Li2ZrS3 (space group C2/m) / r2SCAN / formation energy -1.7 eV per atom
scandium nickel silicide Sc2NiSi (space group P21/m, #11), (012)-oriented surface, nonmagnetic calculation / r2SCAN / surface energy 1.4 J/m²
intermetallic Mg4Rh3Au(01-18) (space group R-3m, #166) / r2SCAN / work function 4.2 eV
intermetallic TaAu2 (space group P6/mmm, #191) / the RPA on formation and cohesion (on r²SCAN's orbitals) / cohesive energy by the RPA 4.93 eV per atom / formation energy by the RPA -0.05 eV per atom
ordered Mg0.5Hg0.5Se (space group I-42d, #122) / r²SCAN+rVV10 / volume 27 Å³ per atom
intermetallic Tm3Zr (space group P63/mmc, #194) / r2SCAN (remark: 4f moments left out) / largest atomic moment 0.61 μB / magnetisation 0.17 T / size of the spin polarisation at Fermi level 48 % / lead of parallel spins over the best other order 7 meV per magnetic atom
ordered Ga0.5Al0.5N (space group P3m1, #156) / r2SCAN / bulk modulus 204 GPa
iron aluminum silicide Fe3Al2Si4 (space group Cmcm, #63) / PBEsol+DMFT at 600 K with a fixed double counting / magnetic ions' share of the states at the poorer edge of the gap by DMFT, taken as 0 if there is no gap or a wide band sets it 0.00 %
LaMoO4 (space group C2/c), compare: mixture / PBEsol / volume in PBEsol 13.35 Å³ per atom / formation energy in PBEsol -2.681 eV per atom / largest moment on an atom in PBEsol 0.35 μB
magnesium tantalum nitride MgTa2N3 (space group P63/mcm, #193) / r2SCAN / bulk modulus 295 GPa
ordered BeSe0.5S0.5 (space group R3m, #160) / HSE06 / theoretical least direct gap 4.76 eV
Ca3Rh4Ge13 (space group Pm-3n), (100) surface / r2SCAN / surface energy 0.9 J/m²